When monoclinic AsFS₃ in Pc, No. 7 (on the lattice of PS3F) is calculated with PBEsol+D3(BJ), the hole mass (harmonic mean over directions) is 0.782 m_e.
When monoclinic Ni₂PdPtSi₄Zr₄ in Pm, No. 6 is calculated with AM05, the hole mass (harmonic mean over directions) is 0.862 m_e.
When a sheet of Ga₄S₂SeTe (+0.75% uniaxial strain along a shortest lattice vector) is calculated with DFT (PBEsol), the hole mass (harmonic mean over directions) is 0.220 m_e, the energy relative to the unstrained cell is 0.311 meV/atom and the uniaxial stress, positive in tension is 0.530 N/m.
When orthorhombic ordered Mo₀.₂₅W₀.₇₅Te₂ in Imm2, No. 44 (+1% biaxial strain in the (010) plane) is calculated with LAK (remark: doubtful), the hole mass (harmonic mean over directions) is 1.160 m_e.
When Sr2SiCN4 in C2/m (-2.4% biaxial strain in the (001) plane, other dimensions held) is calculated with r2SCAN meta-GGA, the hole mass (harmonic mean over directions) is 1.191 m_e, the energy relative to the unstrained cell is 11.12 meV/atom and the mean in-plane stress, positive in tension is -4.089 GPa.
When orthorhombic Be₃MgS₃Se in Pmm2, No. 25 is calculated with DFT (PBEsol), the hole mass (harmonic mean over directions) is 0.586 m_e, the shear modulus (Hill average) is 40.97 GPa, the Young's modulus (Hill average) is 105.2 GPa, the Poisson's ratio (Hill average) is 0.283 and the longitudinal speed of sound in a polycrystal is 6.948 km/s.
We ran revTPSS on orthorhombic Ba₂BiO₉ScSn₂ in Cmmm, No. 65 (remark: doubtful) and found that its hole mass (harmonic mean over directions) is 1.394 m_e.
When tetragonal Br₄CsInK₂ in I4/mmm, No. 139 is calculated with GLLB-SC, the hole mass (harmonic mean over directions) is 0.577 m_e.
We ran r2SCAN+D4 on triclinic C₁₈H₁₀Cl₂O₂S₂ in P1̄, No. 2 (at 1.5 GPa) and found that its hole mass (harmonic mean over directions) is 4.013 m_e.
When Ruddlesden-Popper Ba2ZrO4 in I4/mmm is calculated with r2SCAN meta-GGA, the hole mass (harmonic mean over directions) is 1.591 m_e.
We ran LAK on cubic carbon dioxide in Pa3̄, No. 205 (at 1.5 GPa) (remark: doubtful) and found that its hole mass (harmonic mean over directions) is 4.083 m_e.
When tetragonal aluminum(II) oxide in P4₁2₁2, No. 92 (on the lattice of GaO) is calculated with DFT (PBEsol), the hole mass (harmonic mean over directions) is 2.074 m_e, the shear modulus (Hill average) is 40.33 GPa, the Young's modulus (Hill average) is 103.8 GPa, the elastic constant C11 is 103.1 GPa and the elastic constant C12 is 66.33 GPa.
We ran DFT (PBEsol) on tetragonal KLi₄Rb₃Te₄ in I4mm, No. 107 (-1% biaxial strain in the (001) plane) (remark: doubtful) and found that its hole mass (harmonic mean over directions) is 0.735 m_e.
We ran DFT (PBEsol) on cubic calcium pyrotantalate in Fd3̄m, No. 227 (+1% biaxial strain in the (001) plane) and found that its hole mass (harmonic mean over directions) is 1.616 m_e, its energy relative to the unstrained cell is 2.158 meV/atom and its mean in-plane stress, positive in tension is 2.948 GPa.
We ran r2SCAN meta-GGA on orthorhombic GaSSe in Pmna, No. 53 and found that its hole mass (harmonic mean over directions) is 0.649 m_e.
We ran mTASK on Mg4SSe3 in Amm2 and found that its hole mass (harmonic mean over directions) is 0.761 m_e.
We ran r2SCAN meta-GGA on YSc2In2N5 in R3m (+0.5% uniaxial strain along [0001]) and found that its hole mass (harmonic mean over directions) is 0.435 m_e, its energy relative to the unstrained cell is 0.282 meV/atom and its uniaxial stress, positive in tension is 1.703 GPa.
When Mg2PbZnTe4 in Pm (on the lattice of Mg2HgZnTe4) is calculated with GLLB-SC, the hole mass (harmonic mean over directions) is 0.427 m_e.
When monoclinic C₁₄H₈Se₂ in P2₁/c, No. 14 is calculated with DFT-LDA (remark: doubtful), the hole mass (harmonic mean over directions) is 3.408 m_e.
When trigonal AgAlO₅Sc₂ in P3m1, No. 156 is calculated with rev-vdW-DF2, the hole mass (harmonic mean over directions) is 1.514 m_e and the median energy of the optical transitions is 6.285 eV.
When cubic Cs₂I₆Se in Fm3̄m, No. 225 is calculated with r2SCAN+D3(BJ)-ATM (remark: doubtful), the hole mass (harmonic mean over directions) is 0.816 m_e.
We ran revTPSS on orthorhombic AsCu₂K₄Sb in Amm2, No. 38 (-1% uniaxial strain along [100]) and found that its hole mass (harmonic mean over directions) is 1.512 m_e.
We ran optB88-vdW on C12H12S4 in P21/c (at 2 GPa) and found that its hole mass (harmonic mean over directions) is 0.744 m_e.
We ran DFT (PBEsol) on hexagonal ordered Mo₀.₅W₀.₅N₂ in P6̄m2, No. 187 (+1% biaxial strain in the (11-20) plane) and found that its hole mass (harmonic mean over directions) is 0.421 m_e, its energy relative to the unstrained cell is 4.883 meV/atom and its mean in-plane stress, positive in tension is 8.505 GPa.